Calculated properties

Calculations on CoPtZn2 [P4/mmm] with DFT-PBEsol yield a density of states within about 0.4 eV of the Fermi level of 0.780 states/eV per atom, a spin polarisation near the Fermi level of -59.07 % and a largest spin moment on one atom of 0.960 μB.
Calculations on cubic perovskite BaNbO3 [Pm-3m] with MS2 yield a density of states within about 0.4 eV of the Fermi level of 0.257 states/eV per atom.
Calculations on the point defect V_Y^× in orthorhombic Y2Ir4RhB4 [Fmmm] (calculated in a cell of 33 atoms) with DFT-PBEsol yield a density of states within about 0.4 eV of the Fermi level of 0.192 states/eV per atom.
Calculations on Zr15TiCo8 [Imm2] with OFR2 yield a density of states within about 0.4 eV of the Fermi level of 1.128 states/eV per atom.
Calculations on hexagonal Nb3Te4 [P63/m] with DFT-HSE06 yield a density of states within about 0.4 eV of the Fermi level of 0.278 states/eV per atom.
Calculations on the point defect S_P (site 2 of 2) in rhombohedral ZrP [R3m] (on 1 of 14 sublattice sites) with DFT-r2SCAN yield a density of states within about 0.4 eV of the Fermi level of 0.309 states/eV per atom.
Calculations on Bi substituting for S (site 4 of 4) in TaWS4 [R3m] (1 in 16) with mBEEF yield a density of states within about 0.4 eV of the Fermi level of 0.266 states/eV per atom.
With DFT-PBEsol, we obtain for the point defect Ni_Pd (site 1 of 4) in tetragonal PtPd9Zn2 [P4/mmm] (on 1 of 36 sublattice sites) a density of states within about 0.4 eV of the Fermi level of 1.112 states/eV per atom and a largest spin moment on one atom of 0.612 μB.
Calculations on tetragonal La7Bi3N2 [I4/mmm] with N12 yield a density of states within about 0.4 eV of the Fermi level of 1.068 states/eV per atom.
With DFT-PBEsol, we obtain for the point defect V_Ca^× (site 1 of 2) in tetragonal Ca3Mg4La [P4/mmm] (calculated in a cell of 32 atoms) a density of states within about 0.4 eV of the Fermi level of 0.965 states/eV per atom.
Calculations on hexagonal TiPtIn [P-62m] with DFT-r2SCAN yield a density of states within about 0.4 eV of the Fermi level of 0.455 states/eV per atom, a spin polarisation near the Fermi level of 28.73 %, a shear modulus (Hill average) of 58.96 GPa, a Young's modulus (Hill average) of 156.5 GPa, an elastic constant C11 of 254.5 GPa and an elastic constant C12 of 135.2 GPa.
Calculations on the point defect C_i^× in hexagonal Pt3Ag [P-6m2] (calculated in a cell of 36 atoms) with r2SCAN+rVV10 yield a density of states within about 0.4 eV of the Fermi level of 0.912 states/eV per atom.
With AM05, we obtain for trigonal Hf3NbAl2C2 [P3m1] a density of states within about 0.4 eV of the Fermi level of 0.343 states/eV per atom.
With DFT-HSE06, we obtain for a neutral C interstitial in Sc8C2O [C2/m] (33-atom cell) a density of states within about 0.4 eV of the Fermi level of 0.660 states/eV per atom.
With DFT-PBEsol, we obtain for the point defect Ti_Cr in tetragonal CrRhPtPd [P4mm] (on 1 of 8 sublattice sites) a density of states within about 0.4 eV of the Fermi level of 0.953 states/eV per atom, a spin polarisation near the Fermi level of 3.43 %, a net spin moment of the cell of 1.98 μB and a largest spin moment on one atom of 1.720 μB.
Calculations on orthorhombic RuB2 with BLYP yield a density of states within about 0.4 eV of the Fermi level of 0.258 states/eV per atom.
With BEEF-vdW, we obtain for tetragonal TiRu2NiAl2 [P4mm] a density of states within about 0.4 eV of the Fermi level of 0.416 states/eV per atom.
Calculations on the point defect Be_Cu in Cu (3.7% Be-doped) with DFT-r2SCAN (remark: doubtful) yield a density of states within about 0.4 eV of the Fermi level of 0.258 states/eV per atom.
With r2SCAN+SOC, we obtain for the point defect Bi_Sc in CrB-type ScSi [Cmcm] (25% Bi-doped) a density of states within about 0.4 eV of the Fermi level of 0.481 states/eV per atom.
Calculations on the point defect C_N (site 1 of 2) in monoclinic YHf2N3 [C2/m] (on 1 of 15 sublattice sites) with BEEF-vdW yield a density of states within about 0.4 eV of the Fermi level of 0.232 states/eV per atom.
With DFT-HSE06, we obtain for a neutral Ag-on-Sn antisite (4-fold site) in Ba2Ag4Sn3Ge [P-4m2] (30-atom cell) a density of states within about 0.4 eV of the Fermi level of 0.408 states/eV per atom.
With DFT-r2SCAN, we obtain for a neutral O vacancy (next to 1 Fe and 1 Ta) in Ba3FeTa2O9 [P-3m1] (30-atom cell) a density of states within about 0.4 eV of the Fermi level of 0.134 states/eV per atom, a spin polarisation near the Fermi level of -41.05 %, a net spin moment of the cell of 7.439 μB and a largest spin moment on one atom of 3.555 μB.
Calculations on the point defect B_i^× in tetragonal Pd2CuIn [P4/mmm] (calculated in a cell of 32 atoms) with r2SCAN+SOC yield a density of states within about 0.4 eV of the Fermi level of 0.290 states/eV per atom.
With DFT-HSE06, we obtain for tetragonal Hf2ZrIr9 [P4/mmm] a density of states within about 0.4 eV of the Fermi level of 0.507 states/eV per atom.
Calculations on Ga substituting for In in Ti2InN [R-3m] (1 in 7) with r2SCAN+SOC yield a density of states within about 0.4 eV of the Fermi level of 0.528 states/eV per atom.
With DFT (LDA), we obtain for the point defect V_Rh^× in rhombohedral Ca2RhPt3 [R-3m] (calculated in a cell of 24 atoms) a density of states within about 0.4 eV of the Fermi level of 0.555 states/eV per atom.
With DFT-r2SCAN, we obtain for the point defect V_W^× (site 1 of 2) in orthorhombic ordered W0.75Mo0.25Si2 [Cmmm] (calculated in a cell of 24 atoms) a density of states within about 0.4 eV of the Fermi level of 0.185 states/eV per atom.
Calculations on orthorhombic Y5Ru2Au [Fmmm] with DFT-r2SCAN yield a density of states within about 0.4 eV of the Fermi level of 0.759 states/eV per atom.
Calculations on the point defect V_Ag^× (site 1 of 3) in monoclinic BaAg12 [C2/m] (calculated in a cell of 26 atoms) with DFT-PBEsol yield a density of states within about 0.4 eV of the Fermi level of 0.284 states/eV per atom.
With DFT-r2SCAN, we obtain for the point defect Hg_In (site 1 of 2) in tetragonal Pd12CuIn3 [P4/mmm] (on 1 of 6 sublattice sites) a density of states within about 0.4 eV of the Fermi level of 0.775 states/eV per atom.
With DFT-HSE06, we obtain for Ga substituting for Mo (site 1 of 2) in MoN [P63/mmc] (1 in 16) a density of states within about 0.4 eV of the Fermi level of 0.293 states/eV per atom.
With rMS-RPBEl, we obtain for ZrMoN2 [P-6m2] a density of states within about 0.4 eV of the Fermi level of 0.392 states/eV per atom.